monoclinic HfTi2Fe3IrRh2Ga3 [Cm, #8] was studied in OFR2 (remark: doubtful: it includes the strain energy of another functional's geometry), where its ΔE_mix vs. Imm2 HfTi2Fe3Rh3Ga3 and Imm2 HfTi2Fe3Ir3Ga3 equals -0.885 meV per atom.